DFT results

| Crystal | System | Functional | H-B Mayer bond order (extra bond between the reactants) | sum of Hirshfeld charges on the atoms of the first reactant [e] |
|---|---|---|---|---|
| reactant-side complex (gas-phase ligand exchange, ScH2Br + BH3 → ScH3 + BH2Br) | singlet state | ωB97X-D3(BJ) | 0.68 | 0.19 |